A neutral Se vacancy (site 5 of 5) in a sheet of TiSn4Se10 (30-atom cell) was studied in r²SCAN, where its vertical distance between the top and bottom atoms equals 3.510 Å, its average nearest-neighbor outward relaxation at the defect site equals 0.315 Å and its maximum change in position of a host atom equals 0.330 Å.

Within mBEEF, Cs$_{2}$LiCrBr$_{6}$(10-10) (P-3m1) (19.3 Å film) is found to have an E$_{vac}$ − E$_{VBM}$ of 6.10 eV.

Neutral Be on the Te site (Be$_{\mathrm{Te}}$) in BeZnTe$_{2}$ (P-4m2) (32-atom cell) was studied in r²SCAN, where its calculated largest E$_{g}$ near the Fermi energy equals 0.622 eV and its calculated E$_{LUMO}$ − E$_{HOMO}$ equals 0.622 eV.

Within r2SCAN-L, the (100) surface of YNiZnSi2 (I-4m2) (7.8 Å film) is found to have a work function of 4.15 eV.

Within GGA-PBEsol, a Ta dopant on a Zr site (Ta$_{\mathrm{Zr}}$) (next to 6 P) in Zr$_{4}$P$_{3}$S (R-3m) (1 in 16) (remark: doubtful: the cells may differ in a second way, such as a distortion that only some of them made, so their differences needn't come from the stated change) is found to have a D(E) averaged from about 0.4 eV below to about 0.4 eV above E$_{F}$ of 0.445 states/eV per atom.

A neutral O vacancy (V$_{\mathrm{O}}$) (site 2 of 5) in H$_{4}$MnPO$_{5}$F (P-1) (24-atom cell, from the pure elements) was studied in rVV10, where its energy of formation equals 4.23 eV.

A neutral Zn vacancy (V$_{\mathrm{Zn}}$) (5-fold site) in La$_{3}$ScZn$_{4}$ (P4/mmm) (32-atom cell, from the pure elements) was studied in r²SCAN, where its energy of formation equals 1.34 eV.

Within PET-MAD-S 1.6 (machine-learned potential), YAg$_{3}$Pd$_{8}$Bi$_{4}$ (I4/mmm) (remark: doubtful: it relaxed to a cell whose proportions differ from the given one's by over 8%) is found to have a mean atomic volume of 19.1 Å3/atom.

TaNb$_{2}$Mo$_{5}$(100) (I4/mmm) (11.2 Å film) was studied in GGA-PBEsol, where its γ$_{surf}$ equals 2.97 J m⁻².

Within GGA-PBEsol, ZrV$_{2}$B$_{2}$(100) (I4/mmm) (5.1 Å film) is found to have a γ$_{surf}$ of 3.40 J m⁻².

Within MS1, the (11-20) surface of BaSr2Cu (R-3m) (10.9 Å film) is found to have a work function of 2.43 eV.

NaMg$_{2}$InSe$_{4}$ (Ama2) was studied in B3PW91, where its median photon energy hν for optical transitions equals 7.114 eV.

A Zr dopant on a vanadium site (Zr$_{\mathrm{V}}$) in TaV$_{2}$C$_{2}$ (R-3m) (1 in 14) was studied in MACE-MPA-0 (machine-learned potential), where its ΔE$_{sub}$ equals -0.05 eV.

Within optB88-vdW, an atomically thin sheet of ordered W$_{0.75}$Mo$_{0.25}$STe (Cm) (1 layer) is found to have an energy of cleavage of 0.34 J m⁻².

Ti$_{5}$NbAl$_{2}$C$_{4}$ (P3m1) was studied in HSEsol, where its D(E) averaged from about 0.4 eV below to about 0.4 eV above E$_{F}$ equals 0.257 states/eV per atom.

Au$_{2}$GaSn$_{2}$(010) (Cmc2$_{1}$) (13.0 Å film) was studied in vdW-DF-cx, where its D(E) averaged from about 0.2 eV below to about 0.2 eV above E$_{F}$ equals 0.326 states/eV per atom.

Within SevenNet-0 (machine-learned potential), ordered ZnSnAs$_{0.5}$PSb$_{0.5}$ (P1) is found to have a mean atomic volume of 25.9 Å3/atom.

CoAuIn (Imma) was studied in PET-OMat-S (machine-learned potential), where its mean atomic volume equals 18.8 Å3/atom.

Y$_{2}$Ni$_{2}$Ga(010) (Immm) (7.9 Å film) was studied in r2SCAN+rVV10, where its γ$_{surf}$ equals 1.60 J m⁻².

SrAl$_{2}$As$_{2}$(11-20) (P6$_{3}$/mmc) (4.0 Å film) was studied in PBEsol+D3(BJ) (remark: doubtful: it includes the strain energy of another functional's geometry), where its γ$_{surf}$ equals 0.94 J m⁻².

Within WC, a neutral Te vacancy (V$_{\mathrm{Te}}$) (site 1 of 3) in a sheet of ordered W$_{0.5}$Mo$_{0.5}$Se$_{0.5}$Te$_{1.5}$ (36-atom cell) (remark: doubtful) is found to have an electron affinity of 4.26 eV.

LaCr$_{2}$P$_{2}$ (I4/mmm) was studied in r2SCAN+SOC, where its D(E) averaged from about 0.2 eV below to about 0.2 eV above E$_{F}$ equals 0.881 states/eV per atom, its highest spin moment of any atom equals 1.808 μ_B and its maximum absolute m$_{orb}$ over all atomic sites equals 0.009 μ_B.

Within r²SCAN, SrIrCuO$_{5}$ (C2/c) is found to have an E$_{f}$ of -1.37 eV/atom.

A neutral Al vacancy (V$_{\mathrm{Al}}$) (site 2 of 4) in Sc$_{3}$HfAl$_{8}$ (Cm) (36-atom cell, from the pure elements) was studied in r2SCAN+SOC (remark: doubtful: it includes the strain energy of another functional's geometry), where its energy of formation equals 2.26 eV.

Within HISS, an atomically thin sheet of YClBr$_{2}$ (C2/m) (1 layer) is found to have a calculated band gap of 6.02 eV.

A neutral Hf vacancy (V$_{\mathrm{Hf}}$) in MgHfTi$_{2}$C (P4/mmm) (30-atom cell) was studied in GGA-PBEsol, where its D(E) averaged from about 0.4 eV below to about 0.4 eV above E$_{F}$ equals 0.757 states/eV per atom.

Within GGA-PBEsol, the (100) surface of NdCuGa3 (I4mm) (4.2 Å film) is found to have a calculated band gap of 0.00 eV.

Within MS1, Mg2Rh3In (P4/mmm) (remark: doubtful: it includes the strain energy of another functional's geometry) is found to have an E$_{f}$ of -0.50 eV/atom.

Re substituting for Ga (3-fold site) in FeGa3 (P42/mnm) (1 in 24) was studied in GGA-PBEsol, where its lattice parameter a equals 6.163 Å, its c lattice constant equals 6.471 Å, its ⟨d⟩ from the doped site to its 3 NNs equals 2.444 Å and its ΔV$_{atom}$/V$_{atom}$ equals -0.237 %.

An Ir dopant on a Nb site (Ir$_{\mathrm{Nb}}$) in Nb$_{3}$S$_{4}$ (P6$_{3}$/m) (1 in 12) was studied in HSE (remark: doubtful: it includes the strain energy of another functional's geometry), where its ΔE$_{sub}$ equals 3.29 eV.

Ba$_{2}$Sr$_{6}$Ca(100) (C2/m) (12.6 Å film) was studied in r²SCAN (remark: doubtful), where its D(E) averaged from about 0.2 eV below to about 0.2 eV above E$_{F}$ equals 1.502 states/eV per atom.

Within r2SCAN+SOC, Ni$_{8}$In$_{2}$P (P4/mmm) is found to have a D(E) averaged from about 0.4 eV below to about 0.4 eV above E$_{F}$ of 0.781 states/eV per atom.